Simulation summary

Sn1 Te4 Ti1 (space group P2/m, No. 10), under an applied pressure of 1.5 GPa by r²SCAN+D3(BJ) => volume 28.8 Å³ per atom